{"compound": "Ba₂Ga₄PdPt₃", "space_group": "C222", "system": "lead-for-gallium substitution (site 2 of 3), 1 in 12", "method": "TM", "remark": "doubtful: it includes the strain energy of another functional's geometry", "energy of substitution [eV]": 0.8}
{"compound": "Al₃PdZr₂", "space_group": "R3̄m", "system": "tantalum-for-zirconium substitution, 1 in 8", "method": "MS-PBEl", "DOS within ~0.4 eV of EF [states/eV per atom]": 0.808}
{"compound": "Ni₅Ti", "system": "(010) thin film, about 10 Å thick, with Cu for the outermost Ni", "method": "PBEsol", "computed VBM–CBM gap [eV]": 0.0}
{"compound": "RhRu₅", "space_group": "R32", "system": "neutral vacancy on the rhodium sublattice, 24-atom cell", "method": "HSE12s", "DOS within ~0.4 eV of EF [states/eV per atom]": 0.774}
{"compound": "MoS₂Te₂W", "space_group": "Pm", "system": "2D sheet, 2 layers", "method": "rev-vdW-DF2", "remark": "doubtful", "vacuum work function [eV]": 6.0}
{"compound": "AgCl₆Cs₂In", "space_group": "I4/mmm", "system": "selenium-for-chlorine substitution, 1 in 18", "method": "HSE06", "computed max. energy gap near EF [eV]": 1.238, "computed energy separation between the highest filled and lowest empty states [eV]": 0.000, "total spin moment per cell [Bohr magnetons]": 1, "largest on-site spin moment [Bohr magnetons]": 0.685}
{"compound": "MoSe₂Te₂V", "space_group": "Pm", "system": "2D sheet, 3 layers", "method": "r2SCAN", "net magnetic moment μ [μ_B/atom]": 0.1}
{"compound": "Al₂Fe₃Si₃", "space_group": "P1̄", "system": "zirconium-for-aluminum substitution (13-fold site), 1 in 8", "method": "PBEsol", "energy of substitution [eV]": 1.2}